[r²SCAN molecular dynamics] initially bare Si(100), with buckled dimers (p(2×2)), after adding 13.5 F per nm², one impact of a neutral 50 eV Ar atom, incident at 55° from the normal, on a line that passes 1.98 Å from F 1.0 Å above the top and 0.81 Å from F 0.9 Å above the top, slab at 0 K, depths below the host's highest atom, negative above it (remark: one trajectory, not a mean): ΔE_pot(t = 26.2 fs) = 4.90 eV, ΔE_pot(t = 30.9 fs) = 13.36 eV, ΔE_pot(t = 44.8 fs) = 18.95 eV, ΔE_pot(t = 72.6 fs) = 15.57 eV, ΔE_pot(t = 92.5 fs) = 20.11 eV, ΔE_pot(t = 122.6 fs) = 25.96 eV